First-principles data

With hybrid DFT (HSE06), we obtain for the (11-20) O<sub>6</sub>OsRuSr surface (P312) (10.5 Å slab) (remark: doubtful) a largest spin moment on one atom of 0.994 μB.
Calculations on cryolite-type sodium hexafluorovanadate(III) with DFT (PBEsol) yield a largest spin moment on one atom of 1.602 μB.
Calculations on the (110) Cl<sub>6</sub>Cs<sub>2</sub>Mn surface (Fm-3m) (14.3 Å slab) with WC yield a largest spin moment on one atom of 2.927 μB.
With PBEsol+SOC, we obtain for antiperovskite AlCCe<sub>3</sub> a largest spin moment on one atom of 0.283 μB and a largest orbital moment on one atom, in size of 0.139 μB.
With DFT-LDA, we obtain for CoHgZr (P-62m) (remark: doubtful) a largest spin moment on one atom of 0.009 μB.
With DFT (r2SCAN), we obtain for O<sub>6</sub>PrSbSr<sub>2</sub> (P2<sub>1</sub>/c) a largest spin moment on one atom of 1.840 μB.
Calculations on FeMg<sub>2</sub>O<sub>6</sub>Ta (R3) with r2SCAN+rVV10 (remark: not the ground state) yield a largest spin moment on one atom of 3.995 μB.
With HSEsol, we obtain for the (110) M-type gadolinium orthotantalate surface (9.6 Å slab) a largest spin moment on one atom of 6.936 μB.